DFT results

r²SCAN+D3(BJ) run on C6H12N2S4 (P-1), at 1 GPa finished: lowest optical-branch frequency at the BZ center (negative for an imaginary mode) = 78.01 cm⁻¹